First-principles data

Within PBEsol on HSE06 geometries, Sn-site Ca in rutile tin(IV) oxide (charge 0, spin 1, about C2v symmetry, nucleus: Sn with 6 O at 2.00 to 2.09 Å, 3.67 Å from the atom with the most spin, mean of 4 alike) (remark: the isotropic part lacks core polarization) is found to have a ¹¹⁹Sn isotropic hyperfine parameter of 19.5 MHz and a ¹¹⁹Sn dipolar hyperfine coupling T (A∥ = a$_{iso}$ + 2T) of -0.40 MHz.
Within PBEsol on HSE06 geometries, a complex of a substitutional S dopant and a substitutional Sn dopant in diamond cubic elemental silicon (charge +1, spin 1/2, about C3v symmetry, nucleus: Sn with 3 Si at 2.53 Å and 1 S at 2.65 Å, part of the defect, 4.03 Å from the atom with the most spin) (remark: probably depends on the cell's size; the isotropic part lacks core polarization) is found to have a ¹¹⁹Sn isotropic hyperfine parameter of -11.9 MHz and a ¹¹⁹Sn dipolar hyperfine coupling T (A∥ = a$_{iso}$ + 2T) of -51.4 MHz.
A complex of Ge-site Sn and a Si vacancy in zinc-blende SiGe (No. 216) (an ordered alloy, charge 0, spin 1, about C3v symmetry, nucleus: Sn with 3 Si at 2.69 to 2.70 Å, part of the defect, 3.12 Å from the atom with the most spin) was studied in DD-PBE0 on HSE06 geometries (remark: the ground state is unsure; probably depends on the cell's size; the isotropic part lacks core polarization), where its ¹¹⁹Sn isotropic hyperfine parameter equals 145 MHz and its ¹¹⁹Sn dipolar hyperfine coupling T (A∥ = a$_{iso}$ + 2T) equals 2.45 MHz.
A complex of Si-site Sn and Si-site Sn in low quartz (silicon(IV) oxide) (charge -1, spin 1/2, about C1 symmetry, nucleus: Sn with 4 O at 1.93 to 1.97 Å, part of the defect, 1.97 Å from the atom with the most spin) was studied in PBEsol on HSE06 geometries (remark: a lower, rearranged state exists; the isotropic part lacks core polarization), where its ¹¹⁹Sn isotropic hyperfine parameter equals -2688 MHz and its ¹¹⁹Sn dipolar hyperfine coupling T (A∥ = a$_{iso}$ + 2T) equals -51.1 MHz.
Within PBEsol on HSE06 geometries, a complex of Ga-site Li and Ga-site Sn in β-gallium sesquioxide (No. 12) (charge +1, spin 1, on the Ga site with 4 O at a mean 1.84 Å and the Ga site with 6 O at a mean 2.00 Å, about Cs symmetry, nucleus: Sn with 6 O at 2.01 to 2.12 Å, part of the defect, 4.49 Å from the atom with the most spin) (remark: the isotropic part lacks core polarization) is found to have a ¹¹⁹Sn isotropic hyperfine parameter of 5.25 MHz and a ¹¹⁹Sn dipolar hyperfine coupling T (A∥ = a$_{iso}$ + 2T) of -0.14 MHz.
A complex of Ga-site Sn and a Ga vacancy in zinc-blende gallium monoarsenide (No. 216) (charge -1, spin 1/2, about C1 symmetry, nucleus: Sn with 4 As at 2.58 to 2.61 Å, part of the defect, 4.6 Å from the atom with the most spin) was studied in r²SCAN on HSE06 geometries (remark: probably depends on the cell's size; sensitive to the k-mesh; rough, as it's sensitive to the k-mesh; the isotropic part lacks core polarization), where its ¹¹⁹Sn isotropic hyperfine parameter equals 3.44 MHz and its ¹¹⁹Sn dipolar hyperfine coupling T (A∥ = a$_{iso}$ + 2T) equals -1.10 MHz.